DFT results

formula & symmetry & system & functional & remark & result \\
\hline
Be3Ti & C2/m & neutral Ti vacancy (16-fold site), 36-atom cell & GGA-PBEsol & - & density of electronic states g(E) within roughly 0.4 eV on either side of the Fermi level 0.541 states/eV per atom; spin polarization P close to the Fermi level -4.87 %; total spin magnetic moment of the cell 3.413 μ_B; maximum local spin moment 0.425 μ_B \\
TiSnS$_{2}$Se$_{2}$ & P2/m & substitutional Al impurity at the Sn site, 1 in 4 & rev-vdW-DF2 & - & density of electronic states g(E) within roughly 0.4 eV on either side of the Fermi level 0.320 states/eV per atom \\
TaMoS4 & P-6m2 & Sb substituting for Ta, 8.33% Sb & PBE+D3(BJ) & - & density of electronic states g(E) within roughly 0.4 eV on either side of the Fermi level 0.251 states/eV per atom \\
Si4C3Ge & Pmm2 & neutral Cu interstitial, 32-atom cell & r²SCAN & - & density of electronic states g(E) within roughly 0.4 eV on either side of the Fermi level 0.084 states/eV per atom \\
Zr$_{2}$Si & I4/mcm & - & r²SCAN & - & density of electronic states g(E) within roughly 0.4 eV on either side of the Fermi level 0.492 states/eV per atom \\
TaWC$_{2}$ & Pmm2 & neutral Ta monovacancy, 32-atom cell & GGA-PBEsol & - & density of electronic states g(E) within roughly 0.4 eV on either side of the Fermi level 0.465 states/eV per atom \\
RuMo3Si8 & Cmmm & neutral Mo vacancy (site 1 of 2), 24-atom cell & WC & - & density of electronic states g(E) within roughly 0.4 eV on either side of the Fermi level 0.365 states/eV per atom \\
MgCo$_{6}$Si$_{2}$Ge$_{4}$ & P-6m2 & - & GGA-PBEsol & - & density of electronic states g(E) within roughly 0.4 eV on either side of the Fermi level 0.523 states/eV per atom \\
AlB2-type TaB$_{2}$ & - & under +0.75% of biaxial strain in the (0001) plane & LAK & - & density of electronic states g(E) within roughly 0.4 eV on either side of the Fermi level 0.310 states/eV per atom \\
SrAl$_{2}$Si$_{2}$ & P-3m1 & substitutional Ge impurity at the Al site, 1 in 12 & GGA-PBEsol & - & density of electronic states g(E) within roughly 0.4 eV on either side of the Fermi level 0.179 states/eV per atom \\
Zr$_{4}$C$_{3}$N & R-3m & substitutional Hf impurity at the Zr site (next to 6 C), 25% Hf & RPBE & - & density of electronic states g(E) within roughly 0.4 eV on either side of the Fermi level 0.170 states/eV per atom \\
ZrNbCN & P4/mmm & under +3.6% of biaxial strain in the (001) plane (on the ordered crystal's own axes) & GGA-PBEsol & - & density of electronic states g(E) within roughly 0.4 eV on either side of the Fermi level 0.378 states/eV per atom \\
Ru$_{2}$Cl$_{3}$Br$_{3}$ & Amm2 & neutral Cl monovacancy (site 1 of 2), 32-atom cell & rVV10 & doubtful: the average over energy may be far from the value at the Fermi level itself, and can even change the other way & density of electronic states g(E) within roughly 0.4 eV on either side of the Fermi level 0.637 states/eV per atom \\
Pt3Ni5Si8 & Pm & Pd substituting for Ni (site 2 of 5), 20% Pd & GGA-PBE & - & density of electronic states g(E) within roughly 0.4 eV on either side of the Fermi level 0.299 states/eV per atom \\
PbGe$_{3}$ & P-4m2 & neutral Pb monovacancy, 32-atom cell & r²SCAN & - & density of electronic states g(E) within roughly 0.4 eV on either side of the Fermi level 0.277 states/eV per atom \\
beta-Nb$_{2}$N & P-31m & neutral O in an interstitial position, 27-atom cell & GGA-PBE & - & density of electronic states g(E) within roughly 0.4 eV on either side of the Fermi level 0.480 states/eV per atom \\
In2Ga4PSb5 & Pm & Cd substituting for In (next to 4 Sb), 1 in 4 & GGA-PBE & - & density of electronic states g(E) within roughly 0.4 eV on either side of the Fermi level 0.158 states/eV per atom \\
PtAs$_{2}$ & P-3m1 & neutral Pt monovacancy, 27-atom cell & GGA-PBE & - & density of electronic states g(E) within roughly 0.4 eV on either side of the Fermi level 0.381 states/eV per atom \\
W$_{3}$MoS$_{4}$Te$_{4}$ & Pm & neutral S monovacancy (site 1 of 4), 24-atom cell & PBE+D3(BJ) & - & density of electronic states g(E) within roughly 0.4 eV on either side of the Fermi level 0.364 states/eV per atom \\
CuO & F-43m & N substituting for O, 6.25% N & r²SCAN & - & density of electronic states g(E) within roughly 0.4 eV on either side of the Fermi level 0.994 states/eV per atom \\
GeSSe & P3m1 & substitutional P impurity at the S site (site 1 of 2), 25% P & vdW-DF-C09 & - & density of electronic states g(E) within roughly 0.4 eV on either side of the Fermi level 0.272 states/eV per atom \\
ScTiB$_{4}$ & Immm & - & GGA-PBEsol & - & density of electronic states g(E) within roughly 0.4 eV on either side of the Fermi level 0.230 states/eV per atom \\
NbSe$_{2}$ & P6$_{3}$/mmc & neutral Se monovacancy (site 1 of 2), 36-atom cell & LDA & - & density of electronic states g(E) within roughly 0.4 eV on either side of the Fermi level 0.601 states/eV per atom \\
Ti$_{4}$NbC$_{2}$N$_{3}$ & R3m & substitutional O impurity at the N site (site 1 of 3), 8.33% O & GGA-PBEsol & - & density of electronic states g(E) within roughly 0.4 eV on either side of the Fermi level 0.365 states/eV per atom \\